Crystal	Space group	Theory	Result
Ag<sub>6</sub>Ga<sub>5</sub>	C2/m	r²SCAN	⟨V<sub>Bader</sub>⟩(Ag) 18.7 Å³; ⟨V<sub>Bader</sub>⟩(Ga) 16.2 Å³
La3IrSi3	C2/m	r²SCAN	⟨V<sub>Bader</sub>⟩(La) 24.1 Å³; ⟨V<sub>Bader</sub>⟩(Ir) 26.1 Å³; ⟨V<sub>Bader</sub>⟩(Si) 22.8 Å³
ScAu<sub>8</sub>Ga<sub>2</sub>	P-1	r²SCAN	⟨V<sub>Bader</sub>⟩(Sc) 10.3 Å³; ⟨V<sub>Bader</sub>⟩(Au) 19.5 Å³; ⟨V<sub>Bader</sub>⟩(Ga) 12.6 Å³
Mg<sub>2</sub>Pt<sub>3</sub>Sb	R-3m	r²SCAN	⟨V<sub>Bader</sub>⟩(Mg) 6.6 Å³; ⟨V<sub>Bader</sub>⟩(Pt) 25.2 Å³; ⟨V<sub>Bader</sub>⟩(Sb) 20.0 Å³
Fr<sub>4</sub>H<sub>2</sub>S	I-42d	r2SCAN+rVV10	⟨V<sub>Bader</sub>⟩(Fr) 44.3 Å³; ⟨V<sub>Bader</sub>⟩(H) 21.5 Å³; ⟨V<sub>Bader</sub>⟩(S) 39.3 Å³
Sc<sub>3</sub>PdSi<sub>3</sub>	C2/m	r²SCAN	⟨V<sub>Bader</sub>⟩(Sc) 11.6 Å³; ⟨V<sub>Bader</sub>⟩(Pd) 20.7 Å³; ⟨V<sub>Bader</sub>⟩(Si) 22.4 Å³
SnBi	Imm2	r2SCAN+rVV10	⟨V<sub>Bader</sub>⟩(Sn) 28.6 Å³; ⟨V<sub>Bader</sub>⟩(Bi) 32.1 Å³
TiVZn<sub>4</sub>	P4/mmm	r²SCAN	⟨V<sub>Bader</sub>⟩(Ti) 11.9 Å³; ⟨V<sub>Bader</sub>⟩(V) 12.3 Å³; ⟨V<sub>Bader</sub>⟩(Zn) 15.3 Å³
MnPd<sub>14</sub>In	P4/mmm	r²SCAN	⟨V<sub>Bader</sub>⟩(Mn) 10.9 Å³; ⟨V<sub>Bader</sub>⟩(Pd) 15.6 Å³; ⟨V<sub>Bader</sub>⟩(In) 13.9 Å³
MgAlCrO<sub>4</sub> spinel	Imma	r2SCAN+U	⟨V<sub>Bader</sub>⟩(Mg) 5.1 Å³; ⟨V<sub>Bader</sub>⟩(Al) 3.2 Å³; ⟨V<sub>Bader</sub>⟩(Cr) 7.6 Å³; ⟨V<sub>Bader</sub>⟩(O) 13.4 Å³
NiGeP	P2<sub>1</sub>/c	r²SCAN	⟨V<sub>Bader</sub>⟩(Ni) 11.3 Å³; ⟨V<sub>Bader</sub>⟩(Ge) 15.3 Å³; ⟨V<sub>Bader</sub>⟩(P) 16.6 Å³
Hg2Tl6Sb	P-62m	r²SCAN	⟨V<sub>Bader</sub>⟩(Hg) 30.5 Å³; ⟨V<sub>Bader</sub>⟩(Tl) 30.6 Å³; ⟨V<sub>Bader</sub>⟩(Sb) 31.7 Å³